With r²SCAN, we obtain for UPdIn (space group P-62m) a U 6d partial density of states at the Fermi level per eV per U atom of 0.42, a U 5f partial density of states at the Fermi level per eV per U atom of 1.16, a Pd 4d partial density of states at the Fermi level per eV per Pd atom of 0.13, an In 5s partial density of states at the Fermi level per eV per In atom of 0.025 and an In 5p partial density of states at the Fermi level per eV per In atom of 0.35.